Ag2CrSe2F (Pmmn), no spin by AM05 → DOS near E$_{F}$ (about ±0.4 eV) 0.807 states/eV per atom
hexagonal AlNb$_{3}$N$_{2}$ (P6$_{3}$/mmc, #194), (0001) in-plane biaxial strain of -2% by HISS → DOS near E$_{F}$ (about ±0.4 eV) 0.482 states/eV per atom, energy difference ΔE with respect to the unstrained lattice 6.105 meV per atom, average of the two in-plane principal stresses (tension taken as positive) 0.784 GPa
monoclinic CuInO (P2$_{1}$/m, #11) by TASK → DOS near E$_{F}$ (about ±0.4 eV) 0.077 states/eV per atom
hexagonal Mo$_{2}$WTaSe$_{8}$ (P$\bar{6}$m2, #187), (0001) in-plane biaxial strain of -3% by r²SCAN → DOS near E$_{F}$ (about ±0.4 eV) 0.239 states/eV per atom
tetragonal Fe$_{2}$Si (P4/mmm, #123), spins antiparallel between neighbouring (110) planes by r²SCAN-L → DOS near E$_{F}$ (about ±0.4 eV) 0.613 states/eV per atom, largest local magnetic moment (spin contribution) 2.666 μ_B
orthorhombic Mo$_{2}$TaZrS$_{8}$ (Pmm2, #25), (010) in-plane biaxial strain of +1% by MS-PBEl → DOS near E$_{F}$ (about ±0.4 eV) 0.493 states/eV per atom
ε-Sn$_{2}$Au by BEEF-vdW → DOS near E$_{F}$ (about ±0.4 eV) 0.382 states/eV per atom
rhombohedral WNb$_{3}$SeTe$_{7}$ (R3m, #160) by r²SCAN+rVV10 → DOS near E$_{F}$ (about ±0.4 eV) 0.581 states/eV per atom
Fe3Pt2PdNi6 (Pmm2) by N12 → DOS near E$_{F}$ (about ±0.4 eV) 1.023 states/eV per atom, spin polarization near E$_{F}$ -62.57 %, largest local magnetic moment (spin contribution) 2.908 μ_B
monoclinic AlAg$_{2}$ZnBa$_{4}$ (Cm, #8) by PBEsol → DOS near E$_{F}$ (about ±0.4 eV) 0.918 states/eV per atom, relative energy taking the Pmm2 atomic ordering with 50% unlike-species pairs as zero 1.626 meV per atom
tetragonal Ag$_{2}$Pt$_{9}$Cr (P4/mmm, #123) by r²SCAN → DOS near E$_{F}$ (about ±0.4 eV) 0.937 states/eV per atom, spin polarization near E$_{F}$ 18.68 %, largest local magnetic moment (spin contribution) 3.106 μ_B
monoclinic PtSn$_{2}$NbTe$_{8}$ (P2/m, #10) by rev-vdW-DF2 → DOS near E$_{F}$ (about ±0.4 eV) 0.618 states/eV per atom